## gas-phase reaction Sn(iPrCp)2 → Sn(iPrCp) + iPrCp
ωB97M-V//PBE0-D3(BJ) results
remark: not checked against measurements
DH_298 (bond dissociation enthalpy): 266.7 kJ/mol
Δ_rG (298 K, 1 bar): 200 kJ/mol
Δ_rG (500 K, 1 bar): 153 kJ/mol
Δ_rG (700 K, 1 bar): 107 kJ/mol

## gas-phase reaction P(OMe)3 → P(OMe)2 + OMe
r²SCAN-D4//PBE0-D3(BJ) results
remark: not checked against measurements
DH_298 (bond dissociation enthalpy): 356.3 kJ/mol

## gas-phase reaction PMe2(nPr) → PMe2 + nPr
PBE0-D3(BJ) results
DH_298 (bond dissociation enthalpy): 288.0 kJ/mol
ΔrS(298 K, 1 bar): 191 J/(mol K)

## gas-phase reaction TiH → Ti + H
ωB97M-V//PBE0-D3(BJ) results
remark: not checked against measurements; a ground state's spin is unsure
DH_298 (bond dissociation enthalpy): 224.9 kJ/mol
Δ_rG (298 K, 1 bar): 200 kJ/mol
Δ_rG (500 K, 1 bar): 183 kJ/mol
Δ_rG (700 K, 1 bar): 164 kJ/mol